Computed values

[r²SCAN+rVV10] NiF2 (110), reaction Ni(OCH3)* + F* → Ni vacancy + NiF(OCH3)(g) at a top Ni atom (originally bonded to 5 F), 1.20 nm² surface cell (remark: not checked against measurements): energy required for desorption of the etch product = 5.74 eV
[r²SCAN+rVV10] monolayer WSe2, etch step Cl2(g) → Cl (held as an anion, near the surface but with no covalent bond to it) + Cl (on 1 Se) (Cl2 breaking its Cl-Cl bond), 1.51 nm² surface cell (remark: its k-points omit Γ, so the gap may be too wide): highest occupied level of the slab relative to the vacuum level before reaction = -5.40 eV, position of the slab's lowest empty level prior to reaction, with the vacuum level set to zero = -3.58 eV
[r²SCAN with HSE06 band edges] YAG (Y3Al5O12) (Ia-3d), point defect Se_{O} (remark: a charge may not be stable; the host's gap may be too narrow): (+2/+1) CTL above the VBM = 2.09 eV, (+2/+1) CTL below the CBM = 4.16 eV, (+1/0) CTL above the VBM = 2.22 eV, (+1/0) CTL below the CBM = 4.04 eV
[rev-vdW-DF2] CCHCHCC* → CHCC* + CHC* on Cu(111): d(C–C) at the saddle point for the bond being cleaved = 2.19 Å, imaginary frequency of the transition state (magnitude, rigid slab) = 335 cm-1, transition-state net Bader charge of the adsorbate = -1.35 e, ZPE correction to the forward barrier = -0.12 eV
[PBEsol on rescaled r²SCAN geometries] intermetallic Os2Al3 (I4/mmm), freestanding 2.83-nm-thick (001)-oriented thin film, 20 atomic planes, Al termination top and bottom, bulk-truncated d_12(Al–Os) = 1.26 Å, 300 K, I ∥ [010] (remark: not checked against measurements): ballistic-limit G/W = 19.7 G₀/nm, ballistic conductance per unit cross-sectional area = 0.539 ×10¹⁵ S/m², ballistic conductance per unit area relative to bulk = 0.966, (σ/τ)/(σ/τ)_bulk at equal constant τ = 1.01
[r²SCAN+rVV10] MnCl2 (bulk) (R-3m), etch reaction MnCl2(s) + 2 H(Me2amd)(g) → Mn(Me2amd)2(g) + 2 HCl(g) (Me2amd = N,N'-dimethylacetamidinate): overall reaction energy per atom removed = 3.35 eV
[rev-vdW-DF2//r²SCAN+rVV10] clean Ge(001)-(2×1) apart from the reaction site, reaction H* + H* → H2(g) (recombinative desorption) at facing atoms of two dimer rows (Ge-H and Sn-H), 2.56 nm² surface cell (remark: r2SCAN+rVV10 missed its lab check on barriers): E_act = 1.20 eV, reverse barrier height with respect to the products in their adsorbed state = 1.03 eV
[optB88-vdW//rev-vdW-DF2] MoO2Cl2(ads) → MoOCl2(ads) + O(ads) on MoSi2(112) (tetragonal, Si termination, H precoverage 7.3 nm⁻²), surface cell area 1.24 nm² (remark: the same calculation in rev-vdW-DF2 missed its lab check on clean surfaces' barriers; the surface itself rearranges; the layer rearranges into a higher form than its reference, and a lower one may exist; an adsorbed state may be short-lived; it may split as it lands): E_a from the adsorbed reactant = 0.67 eV
[r²SCAN-D4/SMD//B3LYP-D4] aqueous-phase scission of the tungsten–oxygen bond in WO2(OH)-OWO2OH (a molecular model for WO3) by HF, pathway with the entering group first bound to the metal, at 1 M etchant with 3 more explicit waters (remark: this method missed its lab check; includes the metal's uptake of water; the metal may hold too few waters; forms with a further bridge, which can be much lower, were left out): relative free energy of the product complex (PC) at 25 °C, with the sum of the isolated reactants set to zero = -31.5 kJ mol⁻¹
[HSE06//r²SCAN+rVV10] HCl-adsorbed GaAs(110) (surface density 2.2 HCl nm⁻², no preadsorbed species), reaction HCl(g) → HCl(surface, split or whole), 1.35 nm² surface cell (remark: r2SCAN+rVV10 missed its lab check on metals): average reaction energy from zero to this coverage = -1.16 eV, mean differential reaction energy over the coverage step from 0.7 per nm² to this coverage = -1.21 eV
[r²SCAN] amorphous In-Zn-O with In:Zn = 5:1, In atom (bonded to 5 O; 2.98 Å from the defect) at an O vacancy holding two H (charge +2; as one H on metal and a hydroxyl; the missing O was bonded to 2 In and 1 Zn; nearest metals Zn at 1.8 Å, In at 2.2 Å, In at 2.5 Å, In at 3.4 Å and In at 3.4 Å) (remark: such values missed their lab check, which had only other elements; a learned potential made the glass): QCC C_Q for In-115 = 206 MHz, EFG asymmetry parameter η = 0.11
[DD-PBE0] interstitial H in amorphous In-Ga-Zn oxide (In:Ga:Zn = 2:2:1), 168-atom sample no. 8, Fermi level at the conduction band minimum, against ½H2 (remark: a learned potential made the glass; the activation energy is too high, to judge by measurements): E_f + E_m (lowest formation energy, long-range migration barrier), q = +1 = 0.58 eV